| formula | symmetry | system | theory | remark | result |
|---|---|---|---|---|---|
| amorphous In-Ga-Zn oxide (In:Ga:Zn = 2:3:1) | - | O atom (bonded to 1 In and 2 Ga; 3.44 Å from the defect) at an O vacancy (charge +2; the missing O was bonded to 1 In and 2 Ga; nearest metals Ga at 2.3 Å, Ga at 2.4 Å, In at 2.6 Å, Zn at 2.8 Å and Ga at 3.1 Å) | r2SCAN meta-GGA | not checked against measurements; a learned potential made the glass; includes a lasting rearrangement of the glass; without the cell's charged background, about 0.2 eV higher per unit of positive charge; with the core hole its sign may differ | initial-state O 1s binding-energy shift (relative to its element's mean in the defect-free film) 0.10 eV; initial-state O 1s binding-energy shift (relative to the same atom without the defect) -0.03 eV |
| ruthenium interstitial in amorphous TiSi2O6 | - | averaged over the lowest-energy site in each cell | r2SCAN+rVV10 on r2SCAN geometries | not checked against measurements; a learned potential made the glass; charge or spin leaves the guest in some cells | transition level above valence band (+2/+1) 2.27 eV; transition level above valence band (+1/0) 2.75 eV |
| TiSi2 | Fddd | Be migration by the vacancy mechanism, on Si's site, paired with a vacancy of Si, axes a < b < c, rich limits set by the pure elements or spontaneous vacancies, ignoring other compounds | RPBE on r2SCAN geometries | the same calculation in r2SCAN missed its lab check; diffusion in real samples may be far faster | activation energy of diffusion with equilibrium vacancies (Ti-rich) 2.22 eV; activation energy of diffusion with equilibrium vacancies (Si-rich) 3.00 eV |
| clean Ti(0001) | - | C atom (in C6H12NSi2; bonded to H and Si, and to 3 Ti of the surface; one of 3 alike) of reacted SiMe3(NHSiMe3) (split into C6H12NSi2 (on Ti) and 7 × H (on Ti)), surface coverage 0.84 nm⁻² | RPBE ΔSCF on r2SCAN+rVV10 geometries | not checked against measurements; other products may be lower | core-level C 1s binding-energy shift (relative to C bonded to 3 H and Si in gaseous SiMe3(NHSiMe3), after adding the adsorbate-free surface's work function) -2.86 eV |